First-principles data

H2O adsorbed on α-cristobalite SiO2(101) with 4.9 F per nm² (coverage 0.61 per nm², intact) was studied in r²SCAN+rVV10, where its net Bader charge on the adsorbate equals 0.01 e and its vacuum level shift on adsorption equals -0.33 eV.